{"compound": "Li4WO5", "space_group": "Cc", "method": "r2SCAN+U", "mass density [g/cc]": 5.54, "decomposition energy (negative if stable) [meV/atom]": 16}
{"compound": "K2O2", "space_group": "Cmce", "method": "HSE06, of the electrons alone, at long wavelengths", "birefringence Δn": 0.069, "real part of the refractive index": 1.520}
{"compound": "I4 Pb1 Sn1", "space_group": "No. 25", "method": "r2SCAN+rVV10", "formation energy [eV/atom]": -0.6}
{"compound": "Ba2BiPaO6", "space_group": "R-3", "method": "DD-r2SCANH with spin-orbit coupling", "energy by which the lowest direct gap exceeds the band gap with the DD-r2SCANH functional [eV]": 0.19}
{"compound": "Ba2HfTiO6", "space_group": "Fm-3m", "method": "r2SCAN meta-GGA", "mean atomic volume [Å^3/atom]": 14}
{"compound": "Ag1 Cl2 Cs1", "space_group": "No. 166", "method": "r2SCAN meta-GGA", "total (electronic + ionic) dielectric constant": 8}
{"compound": "Ag1 Cd1 Se2 Tl1", "space_group": "No. 156", "method": "r2SCAN+rVV10", "frequency of the lowest-lying optic mode at the zone centre [1/cm]": 31, "frequency of the highest phonon mode [1/cm]": 176}
{"compound": "Al1 Na1 Se2", "space_group": "No. 122", "method": "HSE06 hybrid DFT", "calculated band gap Eg [eV]": 3.7}
{"compound": "Br2 Hg1", "space_group": "No. 36", "method": "HSE06+D3", "formation energy [eV/atom]": -0.5, "measured": "formation enthalpy = -170.7 kJ/mol (298 K)"}
{"compound": "Ca1 Na1 S2 Se2 Ta1", "space_group": "No. 62", "method": "r2SCAN+rVV10", "mean atomic volume [Å^3/atom]": 28}
{"compound": "Hg1 Pd2", "space_group": "No. 65", "method": "r2SCAN meta-GGA", "r2SCAN plasma frequency [eV]": 4.94, "line resistivity at 8 nm linewidth and 300 K (square cross-section, r2SCAN) [μΩ cm]": 22.7, "ρph(77 K) from Ziman's resistivity formula [μΩ cm]": 1.30, "r2SCAN phonon-limited TCR at room temperature [% per K]": 0.347, "τ_Drude (300 K, r2SCAN) [fs]": 30.6, "resistivity anisotropy ρ_max/ρ_min (r2SCAN)": 1.28}
{"compound": "LiBr₃·2H₂O", "space_group": "No. 10", "method": "QSGW", "calculated band gap Eg [eV]": 5.2}